{"compound": "monoclinic Ga2InTe2Se", "space_group": "Cm, no. 8", "system": "2D slab, 1 layer", "method": "PBEsol+D3", "remark": "doubtful: it includes the strain energy of another functional's geometry", "formation energy [eV/atom]": -0.28}
{"compound": "orthorhombic ordered ZrS0.5Se1.5", "space_group": "Pmn21, no. 31", "method": "r2SCAN+D3(BJ)", "formation energy [eV/atom]": -1.64}
{"compound": "rhombohedral ZrBaP2", "space_group": "R-3m, no. 166", "method": "PBEsol", "formation energy [eV/atom]": -1.20}
{"compound": "monoclinic Zn10Au3PdY2", "space_group": "Cm, no. 8", "method": "PBEsol", "formation energy [eV/atom]": -0.37}
{"compound": "monoclinic ordered Hf0.75Zr0.25Se0.25Te1.75", "space_group": "Cm, no. 8", "method": "SevenNet-0 (machine-learned potential)", "remark": "doubtful: it includes the strain energy of another functional's geometry", "formation energy [eV/atom]": -0.91}
{"compound": "orthorhombic Ag2AuPt", "space_group": "Pmm2, no. 25", "method": "mBEEF", "remark": "doubtful: it includes the strain energy of another functional's geometry", "formation energy [eV/atom]": 0.01}
{"compound": "monoclinic Ga2HgSe2", "space_group": "C2/m, no. 12", "method": "TM", "remark": "doubtful: it includes the strain energy of another functional's geometry", "formation energy [eV/atom]": -0.39}
{"compound": "monoclinic ordered Hg0.2Zn0.8Se0.2Te0.8", "space_group": "Cm, no. 8", "method": "HSE06", "formation energy [eV/atom]": -0.58}
{"compound": "Ti2CoAl", "space_group": "R3m", "method": "PBEsol", "formation energy [eV/atom]": -0.11}
{"compound": "orthorhombic Ir6Hf3Sc2Y", "space_group": "Immm, no. 71", "method": "PBEsol", "formation energy [eV/atom]": -0.88}
{"compound": "orthorhombic Sc5Sb4S", "space_group": "Immm, no. 71", "method": "r²SCAN", "formation energy [eV/atom]": -1.28}
{"compound": "MnCdAl4O8", "space_group": "F-43m", "method": "r²SCAN", "formation energy [eV/atom]": -2.86}
{"compound": "ZnAs2F12", "space_group": "P-1", "method": "SCAN+rVV10", "remark": "doubtful: it includes the strain energy of another functional's geometry", "formation energy [eV/atom]": -2.33}
{"compound": "monoclinic Co2Sc2Si", "space_group": "C2/c, no. 15", "method": "MACE-MPA-0 (machine-learned potential)", "formation energy [eV/atom]": -0.62}
{"compound": "hexagonal PbZnCa", "space_group": "P63mc, no. 186", "method": "LDA", "remark": "doubtful: it includes the strain energy of another functional's geometry", "formation energy [eV/atom]": -0.45}
{"compound": "In2GaP2Sb", "space_group": "Imm2", "method": "r2SCAN+D3(BJ)", "formation energy [eV/atom]": -0.32}
{"compound": "MgRh2Bi4", "space_group": "R-3m", "method": "PBEsol", "formation energy [eV/atom]": -0.21}
{"compound": "tetragonal GaPt4Sc5", "space_group": "P4/mmm, no. 123", "method": "SG4", "remark": "doubtful: it includes the strain energy of another functional's geometry", "formation energy [eV/atom]": -1.07}
{"compound": "monoclinic BiAcLi2RbSb", "space_group": "C2/m, no. 12", "method": "mBEEF", "remark": "doubtful: it includes the strain energy of another functional's geometry", "formation energy [eV/atom]": -0.82}
{"compound": "trigonal Cu3NiCo6", "space_group": "P3m1, no. 156", "method": "PBEsol", "formation energy [eV/atom]": 0.07}
{"compound": "monoclinic CaSr6Ba2", "space_group": "C2/m, no. 12", "method": "LDA", "remark": "doubtful: it includes the strain energy of another functional's geometry", "formation energy [eV/atom]": 0.17}
{"compound": "Ag3Te", "space_group": "P63/mmc", "method": "PBEsol", "formation energy [eV/atom]": 0.04}
{"compound": "WTaMoRu5", "space_group": "Cm", "method": "PET-OMat-S (machine-learned potential)", "formation energy [eV/atom]": -0.08}
{"compound": "trigonal HgB2C8N8", "space_group": "P-3m1, no. 164", "method": "MACE-MPA-0+D3(BJ) (machine-learned potential)", "formation energy [eV/atom]": 0.30}